According to r2SCAN, Se solute atom at the [001] symmetric tilt Σ5 (310) grain boundary in face-centred cubic Cu (one impurity atom per 0.81 nm²) (remark: not checked against measurements) has a segregation energy to the free surface, referenced to a substitutional solute in bulk Cu, most favourable site on either fracture surface (negative favours segregation) of -2.88 eV.